anatase titanium(IV) oxide in I4_1/amd, oxygen vacancy, charge +2, atom: Ti with 5 O at 1.80 to 1.93 Å, 1.8 Å from the defect by r²SCAN ΔSCF (remark: such values missed their lab check, which had only other elements) -> ΔEB(Ti 2p) relative to the perfect crystal -0.21 eV, Ti 2p initial-state CLS vs. defect-free bulk -0.42 eV, final-state term of the Ti 2p CLS (referenced to the defect-free bulk) 0.21 eV
TiN(111)/Hf0.5Zr0.5O2 (orthorhombic)/TiN(111) + 5.6 O/nm², Ti atom (bonded to 3 N at 1.98 to 2.09 Å, 2 O at 2.17 to 2.18 Å and 1 Cl at 2.43 Å; bonded to the added Cl; in the electrode's outer plane that the polarization points away from) at Cl on O's site (1.6 Å into the orthorhombic Hf0.5Zr0.5O2 from the electrode's outer plane that the polarization points away from) in a stack by LAK ΔSCF on r²SCAN geometries (remark: atoms' shifts narrowly missed their lab check; one small model of the interface; the oxide has a head-to-head domain wall) -> XPS binding-energy shift of Ti 2p from the same atom's defect-free value -0.42 eV
amorphous HfO2 sandwiched between TiN(001) electrodes with 5.2 additional O atoms/nm², Ti atom (bonded to 6 N at 1.74 to 2.55 Å; bonded to the added N; 0.3 Å outside the electrode's outer plane) at N on O's site (2.1 Å into the amorphous HfO2 from the electrode's outer plane) in a stack by r²SCAN ΔSCF (remark: atoms' shifts narrowly missed their lab check; one small model of the interface; the stack has a lower, rebuilt form) -> XPS binding-energy shift of Ti 2p from the same atom's defect-free value -0.77 eV
amorphous Al2O3 between TiN(001) electrodes with 5.2 more O per nm², Ti atom (bonded to 1 H at 1.98 Å and 5 N at 2.02 to 2.17 Å; bonded to the added H; in the electrode's outer plane) at H on O's site (1.8 Å into the amorphous Al2O3 from the electrode's outer plane) in a stack by PBEsol ΔSCF on r²SCAN geometries (remark: atoms' shifts narrowly missed their lab check; one small model of the interface; the stack has a lower, rebuilt form) -> XPS binding-energy shift of Ti 2p from the same atom's defect-free value -0.44 eV, initial-state Ti 2p binding energy shift relative to the same atom in the defect-free structure -0.32 eV, core-hole screening contribution to the Ti 2p shift with respect to the same atom in the absence of the defect -0.12 eV
amorphous SiO2 sandwiched between TiN(001) electrodes with 1.7 additional O atoms/nm², Ti atom (bonded to 1 O at 1.78 Å and 5 N at 2.08 to 2.38 Å; bonded to the added O; 0.3 Å outside the electrode's outer plane) at interstitial O (2.0 Å into the amorphous SiO2 from the electrode's outer plane) in a stack by LAK ΔSCF on r²SCAN geometries (remark: atoms' shifts narrowly missed their lab check; one small model of the interface) -> XPS binding-energy shift of Ti 2p from the same atom's defect-free value 0.81 eV
wurtzite aluminium nitride in P6_3mc, defect pair of the hydrogen interstitial and titanium at the aluminum position, charge 0, atom: Ti with 1 H at 1.72 Å and 4 N at 1.94 to 2.05 Å, part of the defect by r²SCAN ΔSCF (remark: such values missed their lab check, which had only other elements) -> Ti 2p BE shift referenced to the titanium-on-aluminum defect with charge +1 -0.83 eV, Ti 2p BE shift due to initial-state effects, relative to the Ti-on-Al defect at q = +1 -0.76 eV, core-hole screening contribution to the Ti 2p binding-energy shift with respect to substitutional Ti_Al with charge +1 -0.07 eV
tetragonal strontium titanium trioxide, fluorine at the oxygen position, charge +1, on the O site with 2 Ti at 1.96 Å and 4 Sr at 2.67 to 2.85 Å, atom: Ti with 5 O at 1.81 to 1.98 Å and 1 F at 2.11 Å, 2.1 Å from the defect by PBEsol ΔSCF on r²SCAN geometries (remark: such values missed their lab check, which had only other elements) -> ΔEB(Ti 2p) relative to the perfect crystal -0.03 eV